{"compound": "RbK2Ag3P2", "space_group": "R-3m", "system": "(0001) surface", "method": "r²SCAN+rVV10", "remark": "may be polar", "surface energy [J/m2]": 0.56}
{"compound": "Li2Pd6B", "space_group": "P4/mmm", "method": "r2SCAN", "net magnetic moment [μB/atom]": 0.00}
{"compound": "Ba2CaMoO6", "space_group": "Fm-3m", "system": "(100) surface", "method": "r2SCAN", "surface energy [J/m2]": 1.00}
{"compound": "trinickel boride", "space_group": "Pnma", "system": "(301) facet, spin-unpolarized", "method": "r2SCAN", "work function [eV]": 5.00}
{"compound": "Ba2ZnSe3", "space_group": "Pnma", "method": "HSE06", "computed band gap [eV]": 2.65}
{"compound": "Y(NO3)3", "space_group": "P21/c", "method": "HSE06", "computed least direct gap [eV]": 5.37}
{"compound": "LiNbO3-type lithium tantalate", "method": "an optimally tuned hybrid with spin-orbit coupling", "computed band gap [eV]": 5.88, "measured": "band gap = 4.7 eV"}
{"compound": "TmCoGa3", "space_group": "Pnma", "system": "(010) facet", "method": "r2SCAN", "surface energy [J/m2]": 1.45}
{"compound": "VCr2C2", "space_group": "Cmcm", "method": "r2SCAN", "density [g/cm³]": 6.18, "states at Fermi level [per eV per atom]": 0.598}
{"compound": "MnCo5Ga2", "space_group": "P4/mmm", "system": "double counting: fixed, bands: r2scan, kelvin: 600", "method": "r²SCAN+DMFT at 600 K with a fixed double counting", "magnetic ions' share of the states at the poorer edge of the gap by DMFT, taken as 0 if there is no gap or a wide band sets it [%]": 0.00, "mean lasting moment of the Mn atoms by DMFT [μB]": 3.37}
{"compound": "ZnBeSi2N4", "space_group": "I-4", "system": "(112) facet", "method": "r2SCAN", "remark": "may be polar", "surface energy [J/m2]": 3.01}
{"compound": "potassium tetrafluoroindate", "space_group": "Cmcm", "method": "r2SCAN", "volume [Å³/atom]": 17.4}
{"compound": "GeI3", "space_group": "R-3", "system": "(10-17) facet", "method": "r²SCAN+rVV10", "surface energy [J/m2]": 0.12}
{"compound": "Ge2Te3", "space_group": "P-31m", "method": "vdW-DF-cx", "volume [Å³/atom]": 28.6}
{"compound": "BiBO3", "space_group": "P21/c", "method": "r2SCAN", "formation energy [eV/atom]": -1.98}
{"compound": "Sn3Se4", "space_group": "R-3m", "method": "r²SCAN+rVV10", "volume [Å³/atom]": 26.4}